Calculated properties

CaZnPH (P6<sub>3</sub>mc)
functional: PBEsol
effective mass of electrons: 0.39 mₑ

Lu<sub>3</sub>Si<sub>7</sub> (Cmmm)
functional: v2-sregTM
density of states within about 0.2 eV of the Fermi energy: 0.232 states/eV per atom

Fe<sub>6</sub>CoMn<sub>2</sub>Ni<sub>3</sub> (P4mm)
functional: PET-OMat-S (machine-learned potential)
formation energy: -0.01 eV per atom

Sn<sub>3</sub>S (Pmm2)
functional: PBEsol
volume: 26.0 Å^3/atom